Simulation summary

1. rhombohedral LiAlPI [No. 160]: PBEsol+SOC calculated band-gap energy 0.00 eV
2. cubic BaTiO3 [No. 221], uniaxial strain ε = -2.4% along [110]: B3LYP calculated band-gap energy 3.30 eV [lab value: unstrained BaTiO3 (Pm-3m): band gap = 3.41 eV (thermal gap from high-temperature equilibrium conductivity (above 600 C), conductivity minimum vs PO2)]
3. orthorhombic ordered PbTe0.5S0.5 [No. 74]: PBEsol calculated band-gap energy 0.00 eV
4. tetragonal Ruddlesden-Popper Sr3Hf2O7 [I4/mmm], at 1.5 GPa: HSE06 calculated band-gap energy 5.24 eV
5. rhombohedral Hg2SbBr [No. 160], same cell size and shape as Hg2AsBr: PBE+D3(BJ) calculated band-gap energy 0.00 eV
6. KHgI3 [Pm-3m]: r²SCAN calculated band-gap energy 0.00 eV
7. wurtzite BeO [P63mc], +3% uniaxial strain along [0001], other dimensions held: GW (G0W0 from PBE) calculated band-gap energy 9.91 eV [lab value: unstrained BeO (P63mc): band gap = 10.6 eV]
8. orthorhombic Y2Ni8GaAl [No. 65], +1% (010) biaxial strain: LDA calculated band-gap energy 0.00 eV